## F-43m gallium antimonide (110)/I4/mmm Ca4P2O(001) interface
r²SCAN+rVV10 results
work of separation: 0.493 J/m²
shortest distance across: 2.55 Å
interface dipole: 2.22 eV

## 1L tin selenide/thallium(0001) interface
r²SCAN+rVV10 results
unrelaxed work of separation: 0.521 J/m²
spacing: 3.12 Å
work function of the contact: 3.62 eV
change of vacuum level on adding the sheet: 0.189 eV

## Fm-3m magnesium selenide (100)/P41212 MgAs4(103) interface, lattice match 3
r²SCAN+rVV10 results
work of separation: 0.452 J/m²
shortest distance across: 2.42 Å
interface dipole: -0.814 eV

## Pm-3m scandium trialuminide (110) on a C2/m AlWO4(20-1) substrate
r²SCAN+rVV10 with HSE06 band edges results
remark: this method failed a lab check: a barrier's change between two metals on one substrate
electron barrier: 0.309 eV
hole barrier: 2.02 eV

## F-43m aluminum arsenide (110)/I4/mcm thallium indium diselenide (110) interface, lattice match 3
r²SCAN+rVV10 with HSE06 band edges results
valence offset (film less substrate): -0.113 eV
conduction offset (film less substrate): 0.918 eV

## P-6m2 molybdenum monocarbide (11-20) on a R-3m boron(10-11) substrate
r²SCAN+rVV10 with HSE06 band edges results
remark: this method failed a lab check: a barrier's change between two metals on one substrate
electron barrier: 1.30 eV
hole barrier: 0.757 eV

## InSb0.3125P0.6875/gallium antimonide heterojunction, (001) orientation, at the in-plane lattice constant of AlAs0.125Sb0.875
HSE06 + SOC results
hole barrier from the first layer into the second: -0.427 eV
computed second layer's gap: 0.598 eV

## AlN/In0.0625Al0.9375N on Al0.375Ga0.625N(0001)
HSE06 + SOC results
remark: this method failed a lab check: barrier for holes
hole barrier from the first layer into the second: 0.0367 eV